crystal	case	theory	remark	d_min(N–Si) [angstrom]	longest N-Si bond distance [angstrom]	N–Hf bond length to the adsorbate [angstrom]
bare β-Si3N4(10-10)	surface N atom (bonded to 3 Si, and to Hf of the adsorbate; 0.3 Å below the adsorbate-free surface's top heavy atom) beside reacted HfCl4 (split into Cl2Hf (on N and Si) and 2 × Cl (on Si)), coverage 0.76 per nm²	r2SCAN+rVV10	other products may be lower	1.74	1.79	2.35